DFT results

zinc blende AlAs, (110) facet; r2SCAN+rVV10; semilocal ionisation energy 5.61 eV; semilocal electron affinity 3.86 eV; vs measured: AlAs (F-43m): ionisation energy = 6 eV, electron affinity = 3.5 eV (approximate value)
orthorhombic Hf2TiO6 (Pbcn, #60), (010) facet; DFT (r2SCAN) (remark: about 1.1 eV less on a face of like energy); semilocal ionisation energy 7.74 eV; semilocal electron affinity 3.91 eV
half-Heusler YPdSb, (110) facet; r2SCAN+rVV10; semilocal ionisation energy 3.70 eV; semilocal electron affinity 3.42 eV
monoclinic AgZnGaS3 (Cm, #8), (010) facet, atoms: as cut; r2SCAN+rVV10; semilocal ionisation energy 5.06 eV; semilocal electron affinity 3.78 eV
alumotantite (AlTaO4), (010) facet, atoms: as cut; r2SCAN+rVV10; semilocal ionisation energy 5.98 eV; semilocal electron affinity 2.07 eV
monoclinic GeSiSe3 (P2_1/c, #14), (100) facet; r2SCAN+rVV10; semilocal ionisation energy 5.60 eV; semilocal electron affinity 3.93 eV
tetragonal Cd4BeTe5 (I-4m2, #119), (1110) facet; r2SCAN+rVV10; semilocal ionisation energy 5.37 eV; semilocal electron affinity 3.93 eV
Y2CS (P63/mmc), (10-10) surface; DFT (r2SCAN); semilocal ionisation energy 4.14 eV; semilocal electron affinity 3.80 eV
CdZn4Se4S (Imm2), (100) surface; r2SCAN+rVV10; semilocal ionisation energy 6.01 eV; semilocal electron affinity 4.26 eV
orthorhombic SrCuScTe3 (Cmcm, #63), (010) facet, atoms: as cut; r2SCAN+rVV10; semilocal ionisation energy 2.49 eV; semilocal electron affinity 2.02 eV
orthorhombic InSbO4 (Cmmm, #65), (010) facet; r2SCAN+rVV10; semilocal ionisation energy 7.96 eV; semilocal electron affinity 6.30 eV
Ag2HgI2 (R-3m), (0001) surface; r2SCAN+rVV10; semilocal ionisation energy 6.29 eV; semilocal electron affinity 4.94 eV
trigonal Sc2MoO6 (P321, #150), (10-12) facet, against: water; r2SCAN+rVV10; semilocal ionisation energy 8.22 eV; semilocal electron affinity 5.54 eV
triclinic Bi3SbO7 (P-1, #2), (102) facet; DFT (r2SCAN); semilocal ionisation energy 6.41 eV; semilocal electron affinity 3.57 eV
TbAgSe2 (I41md), (100) surface, atoms: as cut, against: GaAs; r2SCAN+rVV10 (remark: 4f levels left out); semilocal ionisation energy 3.83 eV; semilocal electron affinity 2.87 eV
orthorhombic TlBiO3 (Pna2_1, #33), (100) facet; r2SCAN+rVV10 (remark: about 0.6 eV less on a face of like energy); semilocal ionisation energy 6.30 eV; semilocal electron affinity 4.63 eV